Formula & Symmetry & Theory & Result \\
\hline
Li4Au2InSn & P-4m2 & r²SCAN, from the optical spectrum & plasma energy of the free electrons 6.36 eV \\
Rb2AgAlSb2 & Ibam & r²SCAN+rVV10 & shear modulus 12 GPa; Young's modulus 31 GPa \\